reaction AlH(iPr-amd)* → Al(iPr-amd)* + H* on Al-terminated θ-CuAl2(001), iPr-amd: N,N'-diisopropylacetamidinate by optB88-vdW//rev-vdW-DF2 (remark: the same calculation in rev-vdW-DF2 missed its lab check) -> activation barrier from the adsorbed reactant 0.62 eV
reaction Rh(acac)(cod)* → Rh(CH3C(O)CHC(CH2)O)(cod)* + H* on Rh(111), acac: acetylacetonate, cod: 1,5-cyclooctadiene by RPBE//rev-vdW-DF2 (remark: the reactant is unbound in this method, so this means little) -> activation barrier from the adsorbed reactant 0.55 eV
the reaction CH2CN* → CHCN* + H* on Mo(110) by optB88-vdW//rev-vdW-DF2 (remark: the same calculation in rev-vdW-DF2 missed its lab check) -> activation barrier from the adsorbed reactant 0.81 eV
dissociation of adsorbed cyclo[CH(SiH3)CHCHCHCH] into adsorbed Cp and SiH3 on Si-terminated IrSi(011) (lattice parameters b < a < c) by r2SCAN+rVV10//rev-vdW-DF2 (remark: the same calculation in rev-vdW-DF2 missed its lab check; a much lower path may exist; it probably has a faster way to split) -> activation barrier from the adsorbed reactant 2.11 eV, energy of the transition state relative to the gas-phase reactant 0.04 eV
elementary step SiH2I2* → SiH2I* + I* on the Si-terminated (111) surface of CoSi2 at a preadsorbed Si coverage of 16.1 nm⁻², supercell area of 1.12 nm² by optB88-vdW//rev-vdW-DF2 (remark: the same calculation in rev-vdW-DF2 missed its lab check on clean surfaces' barriers) -> activation barrier from the adsorbed reactant 0.49 eV, reverse activation barrier from the separately adsorbed products 1.56 eV, energy of the transition state relative to the gas-phase reactant -0.12 eV, energy of the transition state less that on the clean surface, both relative to the gas 0.05 eV
the reaction Mo(NH)Cl* → MoCl* + NH* on Mo/N-terminated β-Mo2N(001) by optB88-vdW//rev-vdW-DF2 (remark: the same calculation in rev-vdW-DF2 missed its lab check) -> activation barrier from the adsorbed reactant 1.28 eV
the reaction Rh(C2H4)* → Rh* + C2H4* on Al/Rh-terminated RhAl(110) by RPBE//rev-vdW-DF2 -> activation barrier from the adsorbed reactant 0.86 eV
the reaction Al(CH3)(Cp)* → Al(CH3)* + (Cp)* on Al/Co-terminated CoAl(110) by optB88-vdW//rev-vdW-DF2 (remark: the same calculation in rev-vdW-DF2 missed its lab check) -> activation barrier from the adsorbed reactant 0.51 eV
the reaction Al(N(CH3)2)(Cp)* → Al(Cp)* + N(CH3)2* on Al/Sc-terminated Al3Sc(111) by optB88-vdW//rev-vdW-DF2 (remark: the same calculation in rev-vdW-DF2 missed its lab check) -> activation barrier from the adsorbed reactant 0.73 eV
the reaction SiCl2F* → SiCl2* + F* on Si-terminated C54-TiSi2(111) by r2SCAN+rVV10//rev-vdW-DF2 (remark: the same calculation in rev-vdW-DF2 missed its lab check) -> activation barrier from the adsorbed reactant 0.50 eV
SiCl2I* → SiCl2* + I* on Co/Si-terminated CoSi(100) by r2SCAN+rVV10//rev-vdW-DF2 (remark: the same calculation in rev-vdW-DF2 missed its lab check; the slab's lower magnetic state isn't used) -> activation barrier from the adsorbed reactant 0.13 eV
cyclo[C(CH(CH3)2)CH2CH2CH(CH3)CH2CH2](ads) → cyclo[C(CH(CH3)2)CH2CH2CH(CH3)CH2CH](ads) + H(ads) on Ru(10-15) by optB88-vdW//rev-vdW-DF2 (remark: the same calculation in rev-vdW-DF2 missed its lab check) -> activation barrier from the adsorbed reactant 0.13 eV
bond cleavage in P2* to give 2 P* at the tetragonal MoSi2(112) surface terminated by Si atoms by r2SCAN+rVV10//rev-vdW-DF2 (remark: the same calculation in rev-vdW-DF2 missed its lab check; the surface itself rearranges) -> activation barrier from the adsorbed reactant 0.45 eV
the reaction SiH2* → SiH* + H* on Cu(111) by RPBE//rev-vdW-DF2 -> activation barrier from the adsorbed reactant 0.25 eV
NiO(CH2CHCH2)(ads) → NiO(ads) + CH2CHCH2(ads) on Ni(111) by r2SCAN+rVV10//rev-vdW-DF2 (remark: the same calculation in rev-vdW-DF2 missed its lab check) -> activation barrier from the adsorbed reactant 0.83 eV
the reaction CH3NHCH2* → CH3NHCH* + H* on Co(0001) by RPBE//rev-vdW-DF2 -> activation barrier from the adsorbed reactant 0.58 eV